DFT results

Within DFT-PBEsol, O_F in beta-lead fluoride (1 of 16 replaced) is found to have a net spin moment of the cell of 1 μB and a largest spin moment on one atom of 0.479 μB.

A neutral Zn vacancy in Mg2CdZnO4 (P3m1) (32-atom cell) was studied in DFT-PBEsol, where its net spin moment of the cell equals 2 μB and its largest spin moment on one atom equals 0.353 μB.

Within PBE+D3(BJ), a neutral Se vacancy (next to 3 Hf) in HfZrSe4 (P-3m1) (24-atom cell) (remark: doubtful: the moment doesn't fit the electron count, so bands are partly filled on this k-mesh) is found to have a net spin moment of the cell of 1.149 μB and a largest spin moment on one atom of 0.166 μB.

Sn_Al (site 2 of 2) in orthorhombic ordered Sc₀.₂₅Al₀.₇₅N (No. 25) (1 of 12 replaced) was studied in DFT-PBE (remark: doubtful), where its net spin moment of the cell equals 0.097 μB and its largest spin moment on one atom equals 0.008 μB.